Computed values

Cr2La3N6 (space group I4/mmm), compare: mixture by RPBE against the same mixture relaxed again → energy in RPBE above the mixture of its competing phases 54 meV per atom
Co3Ta2Te10 (space group C2/m) by r²SCAN+rVV10 → exfoliation energy 24.1 meV/Å²
AlC8TaZr6 (space group Fm-3m) by r2SCAN → bulk modulus 233 GPa
CHf2N (space group R-3m) by HSE06 → formation energy -1.5 eV per atom